| Formula | Method | Remark | Thermodynamic threshold (T = 0 K) [eV] |
|---|---|---|---|
| gas-phase dissociative electron attachment e⁻ + SeH(NHMe) → SeH + NHMe⁻ | CCSD(T)//ωB97X-D3(BJ) | not checked against measurements | 1.76 |
| the gas-phase ion-pair formation e⁻ + SiMe(NCO) → Si(NCO)⁺ + CH3⁻ + e⁻ | B2GP-PLYP-D3(BJ)//ωB97X-D3(BJ) | not checked against measurements | 9.96 |
| gas-phase dissociative electron attachment e⁻ + AsH2(NHMe) → AsH2⁻ + NHMe | PBE0-D3(BJ)//ωB97X-D3(BJ) | not checked against measurements | 1.26 |
| loss of Br⁻ from CCl2Br on gas-phase electron attachment to leave neutral CCl2 | ωB97M-V//ωB97X-D3(BJ) | not checked against measurements | -1.12 |
| the gas-phase dissociative ionization e⁻ + BeO → Be + O⁺ + 2 e⁻ | CCSD(T)//ωB97X-D3(BJ) | not checked against measurements | 17.93 |
| the gas-phase dissociative electron attachment e⁻ + Mo(NtBu)2 → Mo(NtBu)⁻ + NtBu | r2SCAN-D4//ωB97X-D3(BJ) | not checked against measurements; a ground state's spin is unsure | 4.03 |
| gas-phase formation of a rearranged NiPr2⁺ ion via e⁻ + SiH(NiPr2) → SiH + NiPr2⁺ + 2e⁻ | r2SCAN-D4//ωB97X-D3(BJ) | not checked against measurements | 9.06 |
| the gas-phase ion-pair formation e⁻ + Sc(MeCp)2 → Sc(MeCp)⁺ + MeCp⁻ + e⁻ | r2SCAN-D4//ωB97X-D3(BJ) | not checked against measurements | 8.15 |